Formula; Symmetry; System; Method; Average DOS within approximately ±0.4 eV of the Fermi level [states/eV per atom]
PtAg6CuAl8; Pmmm; cell parameters taken from PtNi6CuAl8; WC; 0.171
CaLaC12; P4/mmm; on the lattice of SrLaC12; DFT (LDA); 0.692